DFT results

DFT (r2SCAN) gives Hf4Ni3Ir [Pm] a reflectivity for light of wavelength 450 nm of 49 %, a reflectivity for light of wavelength 550 nm of 54 %, a reflectivity for light of wavelength 633 nm of 54 % and a reflectivity for light of wavelength 650 nm of 54 %.
DFT (r2SCAN) gives Ca2MgGa3 [Cm] a reflectivity for light of wavelength 450 nm of 59 %, a reflectivity for light of wavelength 550 nm of 60 %, a reflectivity for light of wavelength 633 nm of 60 % and a reflectivity for light of wavelength 650 nm of 59 %.
r²SCAN+rVV10 predicts that rhombohedral Sr2Ni2Cu [R-3m, no. 166] has a reflectivity for light of wavelength 450 nm of 42 %, a reflectivity for light of wavelength 550 nm of 47 %, a reflectivity for light of wavelength 633 nm of 49 % and a reflectivity for light of wavelength 650 nm of 50 %.
DFT (r2SCAN) gives orthorhombic Ca4Ga3Si [Pmm2, no. 25] a reflectivity for light of wavelength 450 nm of 39 %, a reflectivity for light of wavelength 550 nm of 51 %, a reflectivity for light of wavelength 633 nm of 47 % and a reflectivity for light of wavelength 650 nm of 44 %.
DFT (r2SCAN) predicts that hexagonal Hf4GaC2P [P-6m2, no. 187] has a reflectivity for light of wavelength 450 nm of 42 %, a reflectivity for light of wavelength 550 nm of 43 %, a reflectivity for light of wavelength 633 nm of 48 % and a reflectivity for light of wavelength 650 nm of 50 %.
DFT (r2SCAN) predicts that monoclinic Ti2GaGe [P2_1/m, no. 11] has a reflectivity for light of wavelength 450 nm of 47 %, a reflectivity for light of wavelength 550 nm of 47 %, a reflectivity for light of wavelength 633 nm of 49 % and a reflectivity for light of wavelength 650 nm of 50 %.
DFT (r2SCAN) predicts that monoclinic Y6AsP3S2 [C2/m, no. 12] has a reflectivity for light of wavelength 450 nm of 30 %, a reflectivity for light of wavelength 550 nm of 24 %, a reflectivity for light of wavelength 633 nm of 21 % and a reflectivity for light of wavelength 650 nm of 20 %.
DFT (r2SCAN) gives monoclinic LaCu6 [P2_1/c, no. 14] a reflectivity for light of wavelength 450 nm of 54 %, a reflectivity for light of wavelength 550 nm of 58 %, a reflectivity for light of wavelength 633 nm of 61 % and a reflectivity for light of wavelength 650 nm of 62 %.
DFT (r2SCAN) gives SrAu2In4 [Cmmm] a reflectivity for light of wavelength 450 nm of 76 %, a reflectivity for light of wavelength 550 nm of 76 %, a reflectivity for light of wavelength 633 nm of 76 % and a reflectivity for light of wavelength 650 nm of 77 %.
DFT (r2SCAN) predicts that orthorhombic Pd8CuGe2 [Immm, no. 71] has a reflectivity for light of wavelength 450 nm of 56 %, a reflectivity for light of wavelength 550 nm of 60 %, a reflectivity for light of wavelength 633 nm of 63 % and a reflectivity for light of wavelength 650 nm of 64 %.
DFT (r2SCAN) predicts that LaSc2O2N [P-3m1] has a reflectivity for light of wavelength 450 nm of 24 %, a reflectivity for light of wavelength 550 nm of 63 %, a reflectivity for light of wavelength 633 nm of 71 % and a reflectivity for light of wavelength 650 nm of 72 %.
DFT (r2SCAN) predicts that tetragonal Zr4SnGe [P4/mcc, no. 124] has a reflectivity for light of wavelength 450 nm of 48 %, a reflectivity for light of wavelength 550 nm of 48 %, a reflectivity for light of wavelength 633 nm of 51 % and a reflectivity for light of wavelength 650 nm of 52 %.
DFT (r2SCAN) gives Sc4Cu3Zn [Pmmm] a reflectivity for light of wavelength 450 nm of 36 %, a reflectivity for light of wavelength 550 nm of 38 %, a reflectivity for light of wavelength 633 nm of 43 % and a reflectivity for light of wavelength 650 nm of 45 %.
DFT (r2SCAN) gives trigonal Zr10Ge7 [P-31m, no. 162] a reflectivity for light of wavelength 450 nm of 45 %, a reflectivity for light of wavelength 550 nm of 46 %, a reflectivity for light of wavelength 633 nm of 47 % and a reflectivity for light of wavelength 650 nm of 48 %.
DFT (r2SCAN) gives Sc5MgRu6 [Immm] a reflectivity for light of wavelength 450 nm of 40 %, a reflectivity for light of wavelength 550 nm of 28 %, a reflectivity for light of wavelength 633 nm of 51 % and a reflectivity for light of wavelength 650 nm of 58 %.
DFT (r2SCAN) predicts that tetragonal PdCu5Au2 [I4/mmm, no. 139] has a reflectivity for light of wavelength 450 nm of 56 %, a reflectivity for light of wavelength 550 nm of 66 %, a reflectivity for light of wavelength 633 nm of 69 % and a reflectivity for light of wavelength 650 nm of 70 %.
DFT (r2SCAN) predicts that orthorhombic Ca5Cu2Sn5 [Immm, no. 71] has a reflectivity for light of wavelength 450 nm of 52 %, a reflectivity for light of wavelength 550 nm of 47 %, a reflectivity for light of wavelength 633 nm of 44 % and a reflectivity for light of wavelength 650 nm of 44 %.
DFT (r2SCAN) predicts that orthorhombic Ca2Cu2In [Cmmm, no. 65] has a reflectivity for light of wavelength 450 nm of 44 %, a reflectivity for light of wavelength 550 nm of 61 %, a reflectivity for light of wavelength 633 nm of 66 % and a reflectivity for light of wavelength 650 nm of 67 %.
DFT (r2SCAN) predicts that tetragonal Sc5Ir4Pt [P4/mmm, no. 123] has a reflectivity for light of wavelength 450 nm of 30 %, a reflectivity for light of wavelength 550 nm of 53 %, a reflectivity for light of wavelength 633 nm of 65 % and a reflectivity for light of wavelength 650 nm of 67 %.
r²SCAN+rVV10 predicts that michenerite (BiPdTe) has a reflectivity for light of wavelength 450 nm of 61 %, a reflectivity for light of wavelength 550 nm of 54 %, a reflectivity for light of wavelength 633 nm of 54 % and a reflectivity for light of wavelength 650 nm of 55 %.
DFT (r2SCAN) predicts that orthorhombic Pt2PdAl [Fmmm, no. 69] has a reflectivity for light of wavelength 450 nm of 57 %, a reflectivity for light of wavelength 550 nm of 64 %, a reflectivity for light of wavelength 633 nm of 60 % and a reflectivity for light of wavelength 650 nm of 58 %.
DFT (r2SCAN) predicts that orthorhombic Mg3Pt2Ge3 [Cmcm, no. 63] has a reflectivity for light of wavelength 450 nm of 49 %, a reflectivity for light of wavelength 550 nm of 51 %, a reflectivity for light of wavelength 633 nm of 54 % and a reflectivity for light of wavelength 650 nm of 54 %.
DFT (r2SCAN) predicts that orthorhombic Ba3Ag4Ge4 [Immm, no. 71] has a reflectivity for light of wavelength 450 nm of 40 %, a reflectivity for light of wavelength 550 nm of 40 %, a reflectivity for light of wavelength 633 nm of 43 % and a reflectivity for light of wavelength 650 nm of 43 %.
DFT (r2SCAN) predicts that hexagonal SrRh4Ga6 [P-6m2, no. 187] has a reflectivity for light of wavelength 450 nm of 59 %, a reflectivity for light of wavelength 550 nm of 60 %, a reflectivity for light of wavelength 633 nm of 64 % and a reflectivity for light of wavelength 650 nm of 64 %.